DFT results

Compound & Symmetry & experimental value & Theory & Remark & D$_{calc}$ [g/cm³] \\
\hline
La5Ru2Zn & I4/mcm & - & r²SCAN & - & 7.18 \\
Ti$_{2}$Ba$_{2}$O$_{5}$ & Pmmm & - & r2SCAN+U & - & 5.77 \\
LaZn3P3 & P63/mmc & - & r²SCAN & - & 4.96 \\
Sn$_{3}$Np & Pm-3m & - & r²SCAN & - & 9.60 \\
WSi$_{2}$O$_{6}$ & C2/c & - & r2SCAN+U & elastically unstable & 5.02 \\
SrAl4 & I4/mmm & density = 2.948 g/cm³ (X-ray density) & r²SCAN & - & 2.92 \\
In$_{2}$Ti$_{5}$Sc & Amm2 & - & r²SCAN & - & 5.49 \\
Ba$_{3}$F$_{8}$ & Cm & - & r²SCAN & - & 4.83 \\